Crystal & Symmetry & System & Functional & Remark & E$_{int}$ of the pair (< 0 for attraction) [eV] \\
\hline
Pd$_{5}$AuAl$_{9}$ & P31m & long dopant–dopant distance & PET-OMAD-S (machine-learned potential) & - & 0.055 \\
AlSi5Ge6 & Cm & middle pair & PET-OMAD-S (machine-learned potential) & - & 0.259 \\
Mg$_{6}$Zn$_{2}$Te$_{7}$I & Cm & closely spaced impurity pair & PBEsol & doubtful & -0.243 \\
Ga$_{6}$Al$_{12}$P$_{3}$Si$_{2}$As$_{13}$ & P3 & long dopant–dopant distance & PET-OMat-S (machine-learned potential) & - & 0.075 \\
Si$_{8}$C$_{7}$N & Fmm2 & closely spaced impurity pair & PBE & doubtful: it includes the strain energy of another functional's geometry & 0.430 \\
Si$_{7}$P & Amm2 & middle pair & PBEsol & - & 0.095 \\
Y6O8Cl & P-1 & middle pair & r2SCAN & - & -1.116 \\
Sn$_{3}$Si$_{15}$Ge$_{16}$Sb$_{2}$ & Cm & closely spaced impurity pair & PBEsol & doubtful: it includes the strain energy of another functional's geometry & 0.028 \\
Re$_{18}$SeN$_{5}$ & R3 & long dopant–dopant distance & PBEsol & doubtful & -0.029 \\
BiSi15 & P-1 & close pair & WC & doubtful: it includes the strain energy of another functional's geometry & 0.063 \\
ordered In$_{0.125}$Ga$_{0.875}$Sb & P-4m2 & long dopant–dopant distance & PBE & - & 0.006 \\
Ge15P & Fmm2 & middle pair & PBEsol & doubtful & -0.033 \\
Al$_{7}$SnSe$_{6}$S$_{2}$ & Cm & middle pair & SevenNet-l3i5+D3(BJ) (machine-learned potential) & - & 0.159 \\
Y4Sc2In2SN7 & Cm & close pair & PET-OMat-S (machine-learned potential) & - & -0.260 \\
Tl$_{6}$SeI$_{5}$ & Cm & closely spaced impurity pair & LDA & doubtful: it includes the strain energy of another functional's geometry & -0.462 \\
ordered LiI$_{0.875}$Br$_{0.125}$ & Fmmm & closely spaced impurity pair & PET-MAD-S 1.6 (machine-learned potential) & - & -0.016 \\
Sn$_{2}$Pt$_{2}$SbS$_{7}$ & Pm & middle pair & MACE-MPA-0+D3(BJ) (machine-learned potential) & - & 0.079 \\
Ge2AlSi13 & P1 & close pair & MACE-MPA-0 (machine-learned potential) & - & 0.021 \\
Si$_{8}$Ge$_{7}$S & Cm & middle pair & PBEsol & doubtful & 0.204 \\
W$_{9}$Ge$_{6}$Si$_{10}$Sb$_{2}$ & Cm & closely spaced impurity pair & rev-vdW-DF2 & doubtful: it includes the strain energy of another functional's geometry & -0.235 \\